Calculated properties

| Compound | Symmetry | System | Theory | Result |
|---|---|---|---|---|
| Pt3NiGeSi3 | Pm | - | DFT-r2SCAN | density of electronic states g(E) within roughly 0.2 eV on either side of the Fermi level 0.264 states/eV per atom |
| WCr2B3 | Amm2 | -1% biaxial strain in the (001) plane | PET-OMat-S (machine-learned potential) | E<sub>strain</sub> 3.176 meV per atom; ⟨σ<sub>∥</sub>⟩ (tension positive) -5.620 GPa |
| ScCuS2 | P3m1 | at 3 GPa | DFT-PBE | wavenumber of the lowest-lying optical phonon at the Brillouin zone centre (negative if imaginary) 105.6 cm^-1; average ε<sub>∞</sub> 10.62; direction-averaged n(0) 3.259 |
| AlIn<sub>3</sub>Ga<sub>2</sub>N<sub>6</sub> | Amm2 | with the lattice vectors of Sc<sub>2</sub>In<sub>3</sub>AlN<sub>6</sub> | DFT-PBEsol | calculated minimum direct energy gap 0.779 eV |
| HfS<sub>2</sub> | - | nanosheet, under an in-plane biaxial strain of +1.5% | DFT-r2SCAN | mean nearest-neighbor separation 2.560 Å; out-of-plane distance between the outermost atoms 2.820 Å; minimum distance from Hf to its nearest neighbors 2.560 Å; longest Hf–neighbour distance in the first coordination sphere 2.560 Å |
| TaBiPb<sub>2</sub>O<sub>6</sub> | Amm2 | +0.5% (001) biaxial strain | DFT-PBEsol | longest Ta–neighbour distance in the first coordination sphere 1.921 Å; strain perpendicular to the (001) plane -0.869 % |
| Bi<sub>2</sub>Ag<sub>3</sub>SbS<sub>6</sub> | P-3m1 | P = 6 GPa | DFT (LDA) | calculated electronic band gap 0.00 eV |
| NaH6SeO6F | R3 | - | HSEsol | calculated electronic band gap 5.08 eV |